crystal, space group, system, functional, remark, overall reaction energy per atom removed [eV]
bulk BaF2, Fm-3m, etch reaction BaF2(s) + HI(g) → BaFI(g) + HF(g), ωB97M-V//r²SCAN+rVV10, only r2SCAN+rVV10 has a lab check's verdict, 3.65